| crystal | system | method | remark | reaction barrier measured from an intermediate [eV] | E_TS relative to the separated reactants [eV] | ΔE‡_rev (from an intermediate) [eV] | overall barrier height including desorption, max(E_j − E_i) over all states i and later states j [eV] |
|---|---|---|---|---|---|---|---|
| α-cristobalite SiO2(101) with 4.9 single silanols per nm² | reaction O-Zr(NEtMe)3* + H2S → O-Zr(NEtMe)2(SH)* + HNEtMe (co-reactant's ligand exchange; following O-H* + Zr(NEtMe)4 → O-Zr(NEtMe)3* + HNEtMe; the grafted Zr is bonded to one O and one OH of the surface), 1.63 nm² cell | HSE06-D3(BJ)//r²SCAN+rVV10 | r2SCAN+rVV10 missed its lab check on barriers | 0.60 | -0.19 | 1.22 | 1.12 |